Calculated properties

Q: What does ωB97M-V//ωB97X-D3(BJ) give for the gas-phase dissociation PH2(OtBu)⁺ → PH(OtBu) + H⁺ (remark: not checked against measurements)?
A: The dissociation energy D_0 is 8.29 eV.

Q: What does ωB97M-V//ωB97X-D3(BJ) give for formation of the HfCl$_4$⁻ product ion from gas-phase HfCl$_4$(AsH$_3$)⁻ by AsH$_3$ loss (remark: not checked against measurements)?
A: The dissociation energy D_0 is 0.19 eV.

Task: estimate the ωB97M-V//ωB97X-D3(BJ) result for the gas-phase dissociation InMe(NEt2)⁻ → In(NEt2) + CH3⁻ (remark: not checked against measurements).
Answer: dissociation energy D_0 2.35 eV

Q: What does ωB97M-V//ωB97X-D3(BJ) give for the gas-phase dissociation ZnEtBr⁺ → ZnEt⁺ + Br (remark: not checked against measurements)?
A: The dissociation energy D_0 is 1.63 eV.

Task: estimate the ωB97M-V//ωB97X-D3(BJ) result for the gas-phase dissociation WO2(OH)2⁻ → WO(OH)2 + O⁻ (remark: not checked against measurements).
Answer: dissociation energy D_0 6.48 eV

Task: estimate the ωB97M-V//ωB97X-D3(BJ) result for the gas-phase dissociation Hacnac⁻ → CH3NHC(CH3)CHCO + CH3⁻ (parent molecule: 4-methylamino-3-penten-2-one) (remark: not checked against measurements; more diffuse functions might bind the anion more; the ion is at best metastable; a dipole-bound anion wouldn't show in this basis).
Answer: dissociation energy D_0 3.19 eV

Task: estimate the ωB97M-V//ωB97X-D3(BJ) result for the gas-phase dissociation SiF3(acac)⁻ → SiF2(acac)⁻ + F (acac: acetylacetonato) (remark: not checked against measurements).
Answer: dissociation energy D_0 5.83 eV

Q: What does ωB97M-V//ωB97X-D3(BJ) give for the gas-phase dissociation SnMe(NH2)⁺ → Sn(NH2) + CH3⁺ (remark: not checked against measurements)?
A: The dissociation energy D_0 is 4.20 eV.

Q: What does ωB97M-V//ωB97X-D3(BJ) give for the gas-phase dissociation CF3CF2CH3⁻ (much stretched) → CH3CF2CF2⁻ (as loosely held pieces) + F (parent molecule: 1,1,1,2,2-pentafluoropropane) (remark: not checked against measurements; the ion is at best metastable)?
A: The dissociation energy D_0 is 2.98 eV.

Task: estimate the ωB97M-V//ωB97X-D3(BJ) result for the gas-phase dissociation Mo(NtBu)Me2⁻ → Mo(NtBu)Me⁻ + CH3 (remark: not checked against measurements; a ground state's spin is unsure).
Answer: dissociation energy D_0 2.53 eV

Task: estimate the ωB97M-V//ωB97X-D3(BJ) result for the gas-phase dissociation MeNO2⁻ → CH2NO2 + H⁻ (parent molecule: nitromethane) (remark: not checked against measurements).
Answer: dissociation energy D_0 3.77 eV

Q: What does ωB97M-V//ωB97X-D3(BJ) give for the gas-phase dissociation SH(OiPr)⁻ → S(OiPr) + H⁻ (remark: not checked against measurements)?
A: The dissociation energy D_0 is 2.70 eV.